[HSE06 + one-dimensional multiphonon theory] beta-Si3N4 (space group P63/m), interstitial Ti, net spin 2 μB at charge 0 and 1 μB at charge -1, in a metastable form at charge 0 (remark: one charge is never the lowest (negative U); depends on where the coupling is taken; such values missed their lab check badly, and real capture can be far faster): direct multiphonon capture cross-section at 300 K (electron capture at charge 0) = 2.7e-19 cm², direct multiphonon capture cross-section at 150 K (electron capture at charge 0) = 2.4e-19 cm², direct multiphonon capture cross-section at 450 K (electron capture at charge 0) = 3.9e-19 cm², direct multiphonon capture coefficient at 300 K (electron capture at charge 0) = 3.7e-12 cm³/s, activation energy of the capture cross-section near 300 K (electron capture at charge 0) = 0.01 eV
[HSE06+rVV10 on r2SCAN+rVV10 geometries] one Hf atom on free-standing monolayer 1H-MoS2 with one S vacancy in the upper face, where it lands from above, in a periodic sheet of 80 atoms: highest filled level relative to the vacuum (on the atom's side) = -5.87 eV, lowest empty level relative to the vacuum (on the atom's side) = -3.91 eV
[ωB97X-V] gas-phase silylation TS for MoOF4 + SiH4 → MoO(SiH3)F3 + HF, on the singlet potential energy surface: H-F distance (forming bond) = 1.26 Å, H-F Mayer bond order (forming bond) = 0.34
[r2SCAN+rVV10] Si-doped m-ZrO2 (P21/c), 6.25 cat% Si, in-plane cell vectors of the polar phase's (111) plane scaled by 0% biaxial strain, own orientation of lowest energy, one special quasi-random Zr30Si2O64 cell (remark: not checked against measurements; the monoclinic phase is strongly distorted): shortest edge of the pseudocubic cell = 5.056 Å, middle edge of the pseudocubic cell = 5.220 Å, longest edge of the pseudocubic cell = 5.420 Å